Q: What does transition-state theory on HSE06-D3(BJ)//r2SCAN+rVV10 give for the reaction O-H* + Ru(EtCp)2 → O-Ru(EtCp)* + EtCpH (Ru(EtCp)2 = bis(ethylcyclopentadienyl)ruthenium) at a full inhibitor layer of (dimethylamino)trimethylsilane (bound by SiMe3(NMe2) + H* → SiC3H9* + C2H7N; 2.5 per nm²) on (101) face of α-cristobalite (SiO₂) bearing 4.9 single silanol groups per square nanometer (1.63 nm² slab cell, gas phase at 10 Pa) (remark: not checked against measurements; a higher saddle may lie on the way; with estimated vibrations)?
A: The Arrhenius Ea of the reaction from the adsorbed state at 250 °C is 4.07 eV, the log10 k_fwd (k_fwd in s⁻¹, adsorbed reactant) at 250 °C is -28.2, the base-10 logarithm of the reverse rate coefficient in s⁻¹ at 250 °C is 6.9 and the log10 γ (γ = reaction probability per collision) at 250 °C is -40.9.

Q: What does transition-state theory on rev-vdW-DF2//r2SCAN+rVV10 give for the reaction [C5H7O2]* + Ti(NMe2)4 → NMe2* + [C5H7O2]Ti(NMe2)3 (Ti(NMe2)4 = tetrakis(dimethylamido)titanium) at a full inhibitor layer of acetylacetone (enol) (bound by Hacac + NH2* → C5H7O2* + NH3; 3.4 per nm²) on amorphous Si₃N₄ film surface with NH₂ and NH site densities of 4.3 and 4.3 nm⁻², respectively (1.16 nm² slab cell, gas phase at 10 Pa) (remark: not checked against measurements; from a constrained structure, not a true saddle; its edge-sharing tetrahedra may be unusually reactive; one patch of a glass that a learned potential made; the slab has a lower form; with estimated vibrations)?
A: The Arrhenius Ea of the reaction from the adsorbed state at 250 °C is 5.39 eV, the log10 k_fwd (k_fwd in s⁻¹, adsorbed reactant) at 250 °C is -41.1 and the log10 γ (γ = reaction probability per collision) at 250 °C is -54.6.

Q: What does transition-state theory on rev-vdW-DF2//r2SCAN+rVV10 give for the reaction HfCp(NMe2)3 → C11H22HfN3* + H* (by C-H scission; HfCp(NMe2)3 = (cyclopentadienyl)tris(dimethylamido)hafnium) at a full inhibitor layer of acetic acid (bound by AcOH → C2H3O2* + ½ H2; 7.4 per nm²) on clean (110) facet of W (1.48 nm² slab cell, gas phase at 10 Pa) (remark: not checked against measurements; from a constrained structure, not a true saddle; the inhibitors move aside, over an unknown barrier; with estimated vibrations)?
A: The Arrhenius Ea of the reaction from the adsorbed state at 250 °C is 4.26 eV, the log10 k_fwd (k_fwd in s⁻¹, adsorbed reactant) at 250 °C is -32.8 and the log10 γ (γ = reaction probability per collision) at 250 °C is -48.1.

Q: What does transition-state theory on HSE06-D3(BJ)//r2SCAN+rVV10 give for the reaction O-H* + MoCl5 → O-MoCl4* + HCl at a full inhibitor layer of (dimethylamino)trimethylsilane (bound by SiMe3(NMe2) + H* → SiC3H9* + C2H7N; 2.5 per nm²), less one molecule per cell, on amorphous HfO2 with 6.7 OH per nm² (1.19 nm² cell, gas at 10 Pa) (remark: not checked against measurements; from a constrained structure, not a true saddle; one patch of a glass that a learned potential made; the true top may be higher; with estimated vibrations)?
A: The Arrhenius Ea of the reaction from the adsorbed state at 400 °C is 2.19 eV, the log10 k_fwd (k_fwd in s⁻¹, adsorbed reactant) at 400 °C is -3.2 and the log10 γ (γ = reaction probability per collision) at 400 °C is -3.2.

Task: estimate the transition-state theory on r2SCAN+rVV10 result for the reaction RuO4 → RuO3* + O* at a full inhibitor layer of acetylacetone (enol) (bound by Hacac → C5H7O2* + ½ H2; 2.7 per nm²), less one molecule per cell, on bare Cu(111) (1.48 nm² cell, gas at 10 Pa) (remark: not checked against measurements; with estimated vibrations).
Answer: Arrhenius Ea of the reaction from the adsorbed state at 250 °C 0.69 eV, log10(A / s⁻¹) for the reaction from the adsorbed state at 250 °C 13.2, log10 k_fwd (k_fwd in s⁻¹, adsorbed reactant) at 250 °C 6.5, base-10 logarithm of the reverse rate coefficient in s⁻¹ at 250 °C 11.4 and log10 of forward reaction events per site per second at 250 °C, disregarding the reverse reaction 4.3

Q: What does transition-state theory on rev-vdW-DF2//r2SCAN+rVV10 give for the reaction [C2H3O2]* + MoCp2H2 → H* + [C2H3O2]MoH(C5H5)2* (MoCp2H2 = bis(cyclopentadienyl)dihydridomolybdenum) at a full inhibitor layer of acetic acid (bound by AcOH → C2H3O2* + ½ H2; 5.6 per nm²), less one molecule per cell, on pristine TiN(100) (1.78 nm² slab cell, gas phase at 10 Pa) (remark: not checked against measurements; from a constrained structure, not a true saddle; the constraint may raise the top; with estimated vibrations)?
A: The Arrhenius Ea of the reaction from the adsorbed state at 250 °C is 3.54 eV, the log10 k_fwd (k_fwd in s⁻¹, adsorbed reactant) at 250 °C is -21.8 and the log10 of forward reaction events per site per second at 250 °C, disregarding the reverse reaction is -26.2.

Q: What does transition-state theory on r2SCAN+rVV10 give for the reaction [C6H6N]* + Ru(tmm)(CO)3 → [C6H6N]Ru(tmm)(CO)2* + CO (Ru(tmm)(CO)3 = tricarbonyl(trimethylenemethane)ruthenium) at a full inhibitor layer of aniline (bound by aniline + OH* → C6H6N* + H2O; 2.3 per nm²) on hydroxylated monoclinic ZrO₂(1̄11) facet bearing 4.5 bridging OH groups per square nanometer (1.33 nm² slab cell, gas phase at 10 Pa) (remark: not checked against measurements; an unconfirmed saddle; with estimated vibrations)?
A: The Arrhenius Ea of the reaction from the adsorbed state at 250 °C is 2.08 eV, the log10(A / s⁻¹) for the reaction from the adsorbed state at 250 °C is 13.1, the log10 k_fwd (k_fwd in s⁻¹, adsorbed reactant) at 250 °C is -7.0, the base-10 logarithm of the reverse rate coefficient in s⁻¹ at 250 °C is 9.4 and the log10 γ (γ = reaction probability per collision) at 250 °C is -16.2.

Task: estimate the transition-state theory on rev-vdW-DF2//r2SCAN+rVV10 result for the reaction Ru(CO)3(tmm·H)* + H2 → Ru(CO)2(tmm·H)(H2)* + CO on a-Al₂O₃ (7.2 OH/nm²) after the reaction O-H* + Ru(tmm)(CO)₃ → O-Ru(CO)₃(tmm·H)* (1.11 nm² slab cell, gas phase at 10 Pa) (remark: not checked against measurements; a higher saddle may lie on the way; a lower path may exist; one patch of a glass that a learned potential made; the ligand could probably leave far faster unaided; the precursor's own reaction is doubtful; the saddle covers only part of the step; the saddle may be that of another motion; the slab has a lower form; with estimated vibrations).
Answer: Arrhenius Ea of the reaction from the adsorbed state at 250 °C 1.43 eV, log10 k_fwd (k_fwd in s⁻¹, adsorbed reactant) at 250 °C 0.6, base-10 logarithm of the reverse rate coefficient in s⁻¹ at 250 °C 10.6 and log10 γ (γ = reaction probability per collision) at 250 °C -12.2

Q: What does transition-state theory on rev-vdW-DF2//r2SCAN+rVV10 give for the reaction C2H3O2* + NH3 → AcOH + NH2* at a full inhibitor layer of acetic acid (bound by AcOH → C2H3O2* + ½ H2; 7.6 per nm²) on clean (0001) facet of Ru (1.57 nm² slab cell, gas phase at 10 Pa) (remark: r2SCAN+rVV10 missed its lab check on layers' densities and losses; includes a rearrangement of the surface)?
A: The Arrhenius Ea of the reaction from the adsorbed state at 250 °C is 1.24 eV and the log10 k_fwd (k_fwd in s⁻¹, adsorbed reactant) at 250 °C is 1.9.

Q: What does transition-state theory on r2SCAN+rVV10 give for the reaction CoCp2 → Co(C5H5)* + C5H5* (CoCp2 = bis(cyclopentadienyl)cobalt) on clean (0001) facet of Co (0.84 nm² slab cell, gas phase at 10 Pa) (remark: this method missed its lab check on sticking probabilities; crowded by its periodic images; from a constrained structure, not a true saddle; the adsorbed molecule has a nearly broken bond; with estimated vibrations)?
A: The Arrhenius Ea of the reaction from the adsorbed state at 250 °C is 0.77 eV, the log10(A / s⁻¹) for the reaction from the adsorbed state at 250 °C is 13.0 and the log10 k_fwd (k_fwd in s⁻¹, adsorbed reactant) at 250 °C is 5.5.

Q: What does transition-state theory on optB88-vdW//r2SCAN+rVV10 give for the reaction MoO2Br2 → MoO2Br* + Br* at a full inhibitor layer of bis(dimethylamino)dimethylsilane (bound by SiMe2(NMe2)2 → SiC6H17N2* + ½ H2; 2.0 per nm²) on clean (110) facet of Mo (1.54 nm² slab cell, gas phase at 10 Pa) (remark: not checked against measurements; from a constrained structure, not a true saddle; the adsorbed precursor is ionized, so this holds only at about one per cell; the inhibitors move aside, over an unknown barrier; the rate leaves out the wait in a deeper state, so may be far too fast; the top may be a constrained point on the way into the layer; with estimated vibrations)?
A: The Arrhenius Ea of the reaction from the adsorbed state at 400 °C is 0.31 eV and the log10 k_fwd (k_fwd in s⁻¹, adsorbed reactant) at 400 °C is 10.1.

Task: estimate the transition-state theory on rev-vdW-DF2//r2SCAN+rVV10 result for the reaction [C4H9O3P]H* + MoO2Cl2 → [C4H9O3P]MoO2Cl* + HCl at a full inhibitor layer of butylphosphonic acid (bound by BuPO3H2 + OH* → PC4H10O3* + H2O; 4.7 per nm²) on amorphous Ta2O5 with 4.7 OH per nm² (1.27 nm² cell, gas at 10 Pa) (remark: not checked against measurements; one patch of a glass that a learned potential made; the slab has a lower form; with estimated vibrations).
Answer: Arrhenius Ea of the reaction from the adsorbed state at 400 °C 1.23 eV, log10 k_fwd (k_fwd in s⁻¹, adsorbed reactant) at 400 °C 3.4, base-10 logarithm of the reverse rate coefficient in s⁻¹ at 400 °C 12.5 and log10 γ (γ = reaction probability per collision) at 400 °C -11.1